Computed values

At the DFT-PBEsol level, the point defect Nb<sub>Si</sub> in orthorhombic ZnCu<sub>2</sub>SiSe<sub>4</sub> (space group Pmn2<sub>1</sub>) (on 1 of 4 sublattice sites) shows a substitution energy of 0.47 eV.
According to MACE-MPA-0 (machine-learned potential), the point defect Ru<sub>Cd</sub> in tetragonal CdAs<sub>2</sub> (space group I4<sub>1</sub>22) (on 1 of 8 sublattice sites) has a substitution energy of 1.60 eV.
At the DFT-PBEsol level, the point defect Sc<sub>Zr</sub> in cubic W<sub>4</sub>NbZr (space group F-43m) (on 1 of 4 sublattice sites) shows a substitution energy of 0.14 eV.
According to SCAN+rVV10, Sb substituting for Ti in γ-TiAl (space group P4/mmm) (1 in 16) (remark: doubtful: it includes the strain energy of another functional's geometry) has a substitution energy of 0.85 eV.
According to rMS-RPBEl, the point defect Hf<sub>Ti</sub> in cubic WTa<sub>6</sub>Ti (space group Pm-3) (on 1 of 4 sublattice sites) (remark: doubtful: it includes the strain energy of another functional's geometry) has a substitution energy of 0.44 eV.
At the DFT-PBEsol level, Ge substituting for P (site 2 of 2) in Cu3P2O8 (space group R3) (1 in 4) (remark: not the ground state; doubtful) shows a substitution energy of 2.45 eV.
According to DFT (LDA), the point defect Ba<sub>Sr</sub> in rhombohedral Al<sub>9</sub>Y<sub>2</sub>Sr (space group R-3m) (on 1 of 4 sublattice sites) (remark: doubtful: it includes the strain energy of another functional's geometry) has a substitution energy of 0.00 eV.
At the PBEsol+D3 level, the point defect Pb<sub>As</sub> in rhombohedral As<sub>2</sub>Te<sub>3</sub> (on 1 of 14 sublattice sites) (remark: doubtful: it includes the strain energy of another functional's geometry) shows a substitution energy of 0.02 eV.
At the DFT-PBEsol level, the point defect O<sub>N</sub> (site 4 of 4) in orthorhombic Sc<sub>6</sub>YN<sub>7</sub> (space group Immm) (on 1 of 14 sublattice sites) shows a substitution energy of -3.18 eV.
According to SevenNet-0 (machine-learned potential), Au substituting for Co in FeCo2Ga (space group Fm-3m) (1 in 16) has a substitution energy of 1.20 eV.
At the DFT-r2SCAN level, the point defect Pb<sub>Ag</sub> in hexagonal AlAgCo<sub>2</sub> (space group P-6m2) (on 1 of 9 sublattice sites) (remark: doubtful: it includes the strain energy of another functional's geometry) shows a substitution energy of 0.49 eV.
According to SevenNet-l3i5 (machine-learned potential), the point defect Cs<sub>Ba</sub> (next to 4 Cl and 2 Si) in monoclinic Ba<sub>4</sub>SiCl<sub>4</sub> (space group C2/m) (on 1 of 12 sublattice sites) has a substitution energy of 1.16 eV.
According to DFT-PBEsol, the point defect Sc<sub>Ca</sub> (17-fold site) in tetragonal CaSi<sub>3</sub> (space group I4/mmm) (on 1 of 16 sublattice sites) has a substitution energy of -0.11 eV.
At the MACE-MPA-0 (machine-learned potential) level, the point defect Se<sub>I</sub> (site 3 of 3) in monoclinic LuSbI<sub>6</sub> (space group C2) (on 1 of 24 sublattice sites) (remark: doubtful: it includes the strain energy of another functional's geometry) shows a substitution energy of 0.85 eV.
According to rMS-RPBEl, the point defect Y<sub>Bi</sub> in dreyerite (VBiO<sub>4</sub>) (on 1 of 6 sublattice sites) (remark: doubtful: it includes the strain energy of another functional's geometry) has a substitution energy of -6.70 eV.
At the DFT-r2SCAN level, the point defect Ir<sub>Pt</sub> in trigonal In<sub>3</sub>Pt<sub>2</sub> (space group P-3m1) (on 1 of 12 sublattice sites) shows a substitution energy of 0.74 eV.
According to PET-OMat-S (machine-learned potential), K substituting for Ba in BaFeNiP2 (space group Imm2) (1 in 6) (remark: doubtful: the cell isn't fully relaxed) has a substitution energy of 1.24 eV.
According to DFT-HSE06, Te substituting for As (site 2 of 2) in Ga2AsSb (space group P1) (1 in 8) (remark: doubtful) has a substitution energy of 0.96 eV.
At the DFT-PBEsol level, the point defect Nb<sub>V</sub> (9-fold site) in orthorhombic V<sub>3</sub>SrO<sub>7</sub> (space group Pmmn) (on 1 of 12 sublattice sites) (remark: doubtful: the cell's symmetry or starting geometry may have kept it from a lower structure) shows a substitution energy of 0.14 eV.
At the BEEF-vdW level, the point defect Cd<sub>Sn</sub> in orthorhombic SnZnAgZr (space group Pmmm) (on 1 of 8 sublattice sites) (remark: doubtful: it includes the strain energy of another functional's geometry) shows a substitution energy of 0.64 eV.
At the WC level, the point defect As<sub>Te</sub> in tetragonal Mg<sub>2</sub>SiTe<sub>4</sub> (space group I-42m) (on 1 of 20 sublattice sites) (remark: doubtful: it includes the strain energy of another functional's geometry) shows a substitution energy of 1.26 eV.
According to DFT-r2SCAN, the point defect Hg<sub>In</sub> in cubic Ga<sub>2</sub>In (space group Fd-3m) (on 1 of 8 sublattice sites) (remark: doubtful) has a substitution energy of 0.07 eV.
At the MS0 level, the point defect Si<sub>C</sub> in beta-CdC<sub>2</sub>O<sub>4</sub> (on 1 of 8 sublattice sites) (remark: doubtful: it includes the strain energy of another functional's geometry) shows a substitution energy of -2.09 eV.
At the DFT-PBEsol level, the point defect Ir<sub>Ti</sub> in orthorhombic TiBaO<sub>3</sub> (space group Amm2) (on 1 of 6 sublattice sites) shows a substitution energy of 7.46 eV.